First-principles data

YCuSe2 (P3m1); HSE06; volume 23.5 Å³ per atom
Rb2SbClF4 (Cmcm); r2SCAN; volume 20.8 Å³ per atom